First-principles data

a-SiO<sub>2</sub> terminated by OH at an areal density of 4.1 nm⁻², band of the skeletal bend at CH bonded to two C and Hf (mixed with the skeletal bend at Hf bonded to five C, two N and O; bend of CH bonded to two C and Hf; the higher in wavenumber of 2 such; 2 modes per cell) at the reacting site before the step O-H* + O-Hf(C5H5)(NMe2)2* → (O)2Hf(C5H5)(NMe2)* + HNMe2 (earlier: HfCp(NMe2)3 binds at O-H and loses NMe2 as HNMe2), 1.5 nm² cell; GGA-PBEsol (remark: not checked against measurements; one small patch, and a learned potential made the glass; rough, from few k-points); I<sub>IR</sub> per cell (in-plane, x + y) 2.1 km/mol
IrO<sub>2</sub>/Ir(111); detailed balance with unit sticking on rev-vdW-DF2 (remark: this method missed its lab check on binding energies); log10(k<sub>d</sub>/s⁻¹) for desorption at 200 °C -26.1; log10(k<sub>d</sub>/s⁻¹) for desorption at 300 °C -18.5; log10(k<sub>d</sub>/s⁻¹) for desorption at 400 °C -13.2
O₂Si≡Si• centre near the SiO<sub>2</sub>/Si(110) interface, 1.4 Å into the amorphous SiO2 from interface 1, total charge 0, reaction: Si• + HF → Si-F + H; RPBE (remark: one path at one site in one model; the released atom ends up bonded, not free; more than one step, with one saddle converged; not checked against measurements); activation energy of the forward reaction 0.07 eV; barrier height for the reverse reaction 1.16 eV
TiSi<sub>2</sub> (Fddd, No. 70), Mo dissolved, rich limits set by the pure elements or spontaneous vacancies, ignoring other compounds; optB86b-vdW on r2SCAN geometries (remark: the same calculation in r2SCAN missed its lab check); activation energy for Ti-vacancy-mediated diffusion at equilibrium under Ti-rich conditions, referenced to the most stable site 8.81 eV; equilibrium activation energy for diffusion by the Ti vacancy mechanism, relative to its most stable site (Si-rich limit) 7.16 eV
TiAlN<sub>2</sub> (I4<sub>1</sub>/amd, No. 141), F bound to the Ti vacancy; PBEsol on rescaled r2SCAN geometries (remark: not checked against measurements; the lone vacancy reconstructs, with one Al atom moved from its own site to a site of Ti); log10 of the vacancy concentration per host atom required to trap 50% of the F at 100 °C -17.6; log10 of the vacancy concentration per host atom required to trap 50% of the F at 400 °C -9.8; log10 of the vacancy concentration per host atom required to trap 50% of the F at 800 °C -6.2
pair of neutral Li and Ru atoms in vacuum, lowest electronic state found, relative to the separate atoms; scalar-relativistic ωB97M-V (remark: not checked against measurements); interatomic potential energy U(r) at r = 0.8 Å 60.92 eV; interatomic potential energy U(r) at r = 0.9 Å 37.00 eV; interatomic potential energy U(r) at r = 1 Å 22.30 eV; interatomic potential energy U(r) at r = 1.1 Å 13.39 eV; interatomic potential energy U(r) at r = 1.2 Å 8.071 eV; interatomic potential energy U(r) at r = 1.3 Å 4.942 eV
added Ga atom in organosilicate glass (SiCOH), methyl-to-silicon ratio 2:3, Fermi level at mid-gap; PBEsol on r2SCAN geometries (remark: not checked against measurements; the glass is a bond-switching model); lowest-energy charge state 1 e
a-InGaZnO<sub>4</sub> obtained at a quenching rate of 3 K ps⁻¹, O atom (bonded to 1 Ga and 3 Zn at 1.85 to 2.27 Å), defect-free, quenched sample 7; LAK on r2SCAN geometries (remark: such values missed their lab check; a learned potential made the glass); ¹⁷O quadrupolar coupling constant C_Q 1.74 MHz
cuprite (Cu<sub>2</sub>O), Sb<sub>Cu</sub> defect; HSE; nearest-neighbor Sb-O distance (charge state +2) 2.13 Å; magnitude of the Sb displacement from its lattice site for defect charge +2 0.01 Å; nearest-neighbor Sb-O distance (charge state +1) 2.17 Å; magnitude of the Sb displacement from its lattice site for defect charge +1 0.01 Å; nearest-neighbor Sb-O distance (charge state 0) 2.23 Å; magnitude of the Sb displacement from its lattice site for defect charge 0 0.00 Å
amorphous multicomponent oxide with In, Ga and Zn cations in a mole ratio of 1:1:2, O vacancy (charge +1; the missing O was bonded to 2 Ga and 1 Zn; nearest metals Ga at 1.7 Å, Ga at 2.2 Å, Ga at 3.1 Å, Zn at 3.3 Å and Zn at 3.4 Å); r²SCAN (remark: not checked against measurements; a learned potential made the glass; this form is never the stable one in HSE06); standard deviation of the complete electron paramagnetic resonance line shape from hyperfine coupling to indium, gallium and hydrogen nuclei 68.9 mT; square root of the second central moment of the full EPR spectrum due to In, Ga and H hyperfine interactions without the nucleus contributing most 33.2 mT; spin participation ratio (as a fraction of a cell of about 160 atoms) 0.048
the aqueous cleavage of the Si-Si bond of SiH2(OH)-Si(SiH3)(GeH3)2 (a cluster model of SiGe) by F⁻, 3 further explicit waters, etchant at 1 mol/L, associative path; PBE0-D3(BJ)/SMD//B3LYP-D4 (remark: this method missed its lab check); Gibbs free energy change from the separated reactants to the product complex at 25 °C -30.0 kJ/mol
surface reaction TiHF<sub>3</sub>* → TiF<sub>3</sub>* + H* on the Al-terminated γ-TiAl(110) surface; harmonic transition-state theory on optB88-vdW//rev-vdW-DF2 (remark: the same calculation in rev-vdW-DF2 missed its lab check on barriers; the saddle is mainly another motion than the bond's breaking); log₁₀ of the forward rate constant k<sub>f</sub> (s⁻¹) at 200 °C 7.4; log₁₀ of the forward rate constant k<sub>f</sub> (s⁻¹) at 300 °C 8.5; log₁₀ of the forward rate constant k<sub>f</sub> (s⁻¹) at 400 °C 9.2; log10 of the site-normalized backward rate constant in s⁻¹ at unit coverages, 300 °C 9.1
SiF<sub>2</sub>Cl⁻ formation by electron attachment to gas-phase SiF<sub>3</sub>Cl with loss of a neutral fluorine atom; r2SCAN-D4//ωB97X-D3(BJ) (remark: not checked against measurements); thermodynamic threshold (T = 0 K) 4.32 eV
amorphous multicomponent oxide with In, Ga and Zn cations in a mole ratio of 4:1:1, In atom (bonded to 5 O at 2.08 to 2.18 Å), defect-free, quenched sample 1; HSE06 on r2SCAN geometries (remark: such values missed their lab check, which had only other elements; a learned potential made the glass; the sign means little, as η is near 1); ¹¹⁵In quadrupolar coupling constant C_Q 183 MHz
shorted metal-ferroelectric-metal structure of Pca2_1 Hf<sub>0.5</sub>Zr<sub>0.5</sub>O<sub>2</sub>(001) with Mo(110) as top and bottom electrodes, 8 cation planes thick, ordered alloy, bcc Mo strained to fit the film, abrupt single-domain model, polarization counted from cubic fluorite, polarized from bottom to top, with one O vacancy between cation planes 2 and 3 from the bottom, on a site that is threefold in the bulk, one per 79 Å², neutral cell, planes counted from the interface that the polarization points away from; r2SCAN+rVV10 (remark: not checked against measurements); DOS(E<sub>F</sub>) of cation plane 1 0.14 per eV per cation; DOS(E<sub>F</sub>) of cation plane 2 0.012 per eV per cation; DOS(E<sub>F</sub>) of cation plane 3 0.00091 per eV per cation; DOS(E<sub>F</sub>) of cation plane 4 8.3e-05 per eV per cation; DOS(E<sub>F</sub>) of cation plane 5 6.4e-05 per eV per cation; DOS(E<sub>F</sub>) of cation plane 6 0.00070 per eV per cation
ZrO<sub>2</sub> in the polar orthorhombic Pca2_1 phase, (111) film at -1% biaxial strain, single domain, axis 1 the long one and 3 along the polarization as counted from fluorite; r2SCAN+rVV10 (remark: not checked against measurements); elastic stiffness coefficient c11 (Voigt notation) 406 GPa; elastic stiffness coefficient c22 (Voigt notation) 395 GPa; elastic stiffness coefficient c33 (Voigt notation) 374 GPa; elastic stiffness coefficient c23 (Voigt notation) 130 GPa; elastic stiffness coefficient c13 (Voigt notation) 123 GPa; elastic stiffness coefficient c12 (Voigt notation) 164 GPa